DFT results

Cd2Mg2S3Se(010) surface [Cm], 8.2 Å film by sX-LDA → calculated bandgap 2.87 eV
WNbO4(110) surface [I4_1md], 4.9 Å film by HISS → calculated bandgap 0.00 eV